Simulation summary

| Crystal | Symmetry | Case | Theory | Remark | Result |
|---|---|---|---|---|---|
| HfO2 | P42/nmc | +2% uniaxial strain along [001] | PET-OMat-S (machine-learned potential) | - | energy relative to the unstrained structure 3.445 meV per atom; uniaxial stress (+ tensile, − compressive) 4.675 GPa |
| cubic Ag3Bi | #221 | - | DFT (LDA) | - | wavenumber of the lowest-lying optical phonon at the Brillouin zone centre (negative if imaginary) 69.21 1/cm |
| monoclinic NbWTi2O8 | #6 | (100)-plane biaxial strain: +3.6%, cell clamped out of plane | PET-OMat-S (machine-learned potential) | - | energy relative to the unstrained structure 35.52 meV per atom; average in-plane stress (tensile positive) 11.61 GPa |
| cubic FeNi2Se4 | #227 | - | DFT-PBEsol | - | density 6.950 g/cm³; mean nearest-neighbor separation 2.263 Å; a-axis length 9.778 Å; Se-site bond length averaged over the 4 nearest neighbours 2.346 Å |
| monoclinic VHfSSe3 | #6 | - | DFT (LDA) | - | magnetization M 0.17 Bohr magnetons per atom |
| monoclinic AuLiTe4 | #13 | - | DFT (r2SCAN) | - | Li-site bond length averaged over the 6 nearest neighbours 3.055 Å |
| cubic ferric chloride | #221 | at 4 gigapascals | SCAN | - | magnetization M 0.00 Bohr magnetons per atom |
| rhombohedral BiSb3Se3Te3 | #160 | - | PET-OMat-S+D3(BJ) (machine-learned potential) | without LO-TO splitting | highest Γ-point phonon frequency 188 1/cm |
| tetragonal LaPt2Si2 | #129 | - | PET-MAD-S 1.6 (machine-learned potential) | - | average volume per atom 18.3 Å3/atom |
| hexagonal PtTe | #194 | - | DFT (LDA) | - | formation energy -0.13 eV/atom |
| TaW3 | Fm-3m | - | DFT (LDA) | - | D(E) averaged from about 0.2 eV below to about 0.2 eV above EF 0.384 states/eV per atom; average electron speed at the Fermi level 8.027 10⁵ m/s |
| orthorhombic PAsO4 | #62 | -0.8% (001) biaxial strain | rev-vdW-DF2 | - | directionally averaged hole effective mass (harmonic mean) 2.726 m0 |